Crystal & System & Method & Result \\
\hline
an isolated pair of neutral Be and Se atoms & lowest electronic state found & scalar-relativistic r2SCAN & highest occupied orbital energy (0.1 Å apart) -2.71 eV; highest occupied orbital energy (0.125 Å apart) -2.62 eV; highest occupied orbital energy (0.15 Å apart) -2.79 eV; highest occupied orbital energy (0.2 Å apart) -3.02 eV; highest occupied orbital energy (0.25 Å apart) -3.04 eV; highest occupied orbital energy (0.3 Å apart) -3.06 eV \\
cadmium–tungsten neutral-atom pair in isolation & energetically most favorable electronic state identified & scalar-relativistic r2SCAN & highest occupied orbital energy (2.6 Å apart) -4.27 eV \\
sodium–titanium neutral-atom pair in isolation & energetically most favorable electronic state identified & scalar-relativistic r2SCAN & highest occupied orbital energy (0.125 Å apart) -4.90 eV; highest occupied orbital energy (0.15 Å apart) -4.79 eV; highest occupied orbital energy (0.2 Å apart) -2.87 eV; highest occupied orbital energy (0.25 Å apart) -2.56 eV; highest occupied orbital energy (0.3 Å apart) -2.37 eV; highest occupied orbital energy (0.35 Å apart) -2.51 eV \\
an isolated pair of neutral N and Ba atoms & lowest electronic state found & scalar-relativistic r2SCAN & highest occupied orbital energy (1.8 Å apart) -3.98 eV \\